DFT results

Be₈CoIrAl₂ intermetallic (P4̄m2), at a pressure of 1.5 GPa by GGA-PBEsol -> absorption edge at α = 10 μm⁻¹ 1.056 eV, R at 589 nm 49.36 %, n at 589 nm 4.619, extinction coefficient at 589 nm 2.216, n at 193 nm 2.011, extinction coefficient at 193 nm 2.664